Simulation summary

- Ag2CuInS4 (I-42m), +0.8% biaxial strain in the (001) plane: PBEsol+DMFT largest long-lived d-shell local moment in the paramagnetic state 0.028 Bohr magnetons, maximum short-time (τ = 0) d-shell moment 0.453 Bohr magnetons, quasiparticle mass renormalisation 1.006
- ZnCrHf2 (P4/mmm): r2SCAN C13 97.12 GPa, C33 165.2 GPa, C44 45.18 GPa, VRH Poisson's ratio 0.329, longitudinal sound velocity vl (polycrystalline) 4.145 km s⁻¹, aggregate shear-wave velocity VS 2.093 km s⁻¹
- Ga3Cu (P4_2/mnm): SOGGA density of states within about 0.4 eV of the Fermi energy 0.369 states/eV per atom
- palmierite-type Nb2Ba3O8, +1% equibiaxial strain in (0001): WC calculated band gap 4.4 eV